DFT results

| Crystal | Symmetry | Method | Formation energy [eV per atom] |
|---|---|---|---|
| AuIn$_2$PuO$_8$ (gold indium plutonium oxide) | C2/m | r2SCAN+U | -1.64 |